Computed values

adsorbate-free Mo (110) facet, F atom (bonded to C, and to Mo of the surface; one of 2 alike) of intact adsorbed CF2, at a coverage of 0.89/nm²
functional: r2SCAN+rVV10
remark: at best metastable, as a reacted form is lower
bonded F–C distance: 1.41 Å
interatomic distance of the F-Mo bond (adsorbate to substrate): 2.39 Å
z coordinate relative to the highest non-hydrogen atom of the slab without adsorbate: 2.3 Å